Simulation summary

At the transition-state theory on r²SCAN+rVV10 (no better than guessing on published processes) level, the initial uptake of (1-ethyl-1,4-cyclohexadiene)(ethylbenzene)ruthenium after the inhibitor butanal (100 Pa; a full layer wherever it stays) on bare TiN(100) versus amorphous SiO2 with 4.1 OH per nm² (precursor partial pressure 10 Pa) (remark: this method missed its lab check on sticking probabilities; first steps on ideal surfaces, not a film's selectivity; one patch of a glass that a learned potential made; the limits are for a further step that takes 1 s or no time; the reference surface relaxed to a lower form; the slab has a lower form; this approach missed its lab check on selectivity; uptake on SiO2 is rough; uptake on TiN(100) may be too low) shows a lower-bound log₁₀ uptake-rate ratio, TiN(100)/SiO2, at 150 °C of -59.3, a lower-bound log₁₀ uptake-rate ratio, TiN(100)/SiO2, at 250 °C of -48.7, a lower-bound log₁₀ uptake-rate ratio, TiN(100)/SiO2, at 350 °C of -41.0, a log10 of the TiN(100)/SiO2 uptake rate ratio, upper limit, at 150 °C of -54.9, a log10 of the TiN(100)/SiO2 uptake rate ratio, upper limit, at 250 °C of -41.5 and a log10 of the TiN(100)/SiO2 uptake rate ratio, upper limit, at 350 °C of -33.4.

According to r²SCAN+rVV10, a slab model of the orthorhombic Pca21 HfO2 (011) surface (free-standing, 8 cation layers) (polar c axis, 3 O adsorbed as peroxide per 37 Å² cell on each surface) (remark: not checked against measurements; the k-mesh can miss a band edge) has a surface ionization energy at the positive end of the polarization of 6.62 eV, an ionisation potential at the negatively polarised face of 7.87 eV, a depth of the conduction band minimum below the vacuum level of the positive polar face of 3.77 eV, an electron affinity (EA) on the face with negative polarisation charge of 5.01 eV and a theoretical band gap (counting any surface states) of 2.85 eV.

At the PBE0-D3(BJ) level, the gas-phase reaction In(NEtMe)3 → InH(NEtMe)2 + MeN=CHMe (remark: not checked against measurements) shows a one-step activation enthalpy at 298 K of 134.5 kJ mol⁻¹ and an entropy of activation at 298 K and 1 bar (one step) of -8 J/(mol K).

At the r²SCAN level, As on O's site in cubic Sc2O3 in Ia-3 shows a nearest-neighbour As–O distance, charge state +5 of 1.75 Å, a Δr(As) from the lattice site, q = +5 of 1.63 Å, a nearest-neighbour As–O distance, charge state +4 of 1.78 Å, a Δr(As) from the lattice site, q = +4 of 1.73 Å, a nearest-neighbour As–O distance, charge state +3 of 1.84 Å and a Δr(As) from the lattice site, q = +3 of 1.72 Å.

According to scalar-relativistic LDA, the Be–K pair (neutral atoms, isolated) (lowest state found, E(AB) − E(A) − E(B)) (remark: not checked against measurements) has a pair interaction energy at an interatomic distance of 2.2 Å of 0.916 eV, a pair interaction energy at an interatomic distance of 2.4 Å of 0.420 eV, a pair interaction energy at an interatomic distance of 2.6 Å of -0.025 eV, a pair interaction energy at an interatomic distance of 2.8 Å of -0.275 eV and a pair interaction energy at an interatomic distance of 3 Å of -0.397 eV.

According to LAK on r²SCAN geometries, InP (F-43m) with S replacing 3.7% of the P atoms (7.3×10²⁰ cm⁻³) (neutral dopant repeated periodically, cell clamped at the dopant-free r2SCAN+rVV10 lattice, SO coupling ignored) (remark: not checked against measurements) has an rms electron–defect scattering matrix element of the dopant multiplied by supercell volume Ω, for q = 0.62 Å⁻¹ at 0.83 eV from the conduction band edge of 140 eV Å³.

According to HSE06, a Si vacancy (V_Si) near the interface of a coherent Si0.75Ge0.25 film on Si(001) (4.8 Å into Si from interface 1, 4-fold Si-coordinated site) (remark: one site in one model; this method missed its lab check) has an isotropic hyperfine coupling constant A_iso of the 29Si nucleus with the most spin density, charge state +1 of -277.2 MHz.

At the HSE06 level, Cl on O's site next to interstitial H in α-Al2O3 in R-3c (in its lowest form at each charge) (remark: not checked against measurements) shows a formation energy change ΔE_form at the VBM for defect charge +2 and a -1.5% hydrostatic change in cell volume of 403 meV, a formation energy change ΔE_form at the VBM for defect charge +2 and a +1.5% hydrostatic change in cell volume of -398 meV, a formation enthalpy change of the defect in charge state +2 with -2% equibiaxial strain in the (001) plane, Fermi energy at the valence-band edge of 786 meV, a formation enthalpy change of the defect in charge state +2 with +2% equibiaxial strain in the (001) plane, Fermi energy at the valence-band edge of -334 meV, a strain-induced shift in formation energy for the lowest-energy defect orientation, uniaxial stress along [100], -1% strain, q = +2, E_F = E_VBM of 116 meV and a strain-induced shift in formation energy for the lowest-energy defect orientation, uniaxial stress along [100], +1% strain, q = +2, E_F = E_VBM of -98 meV.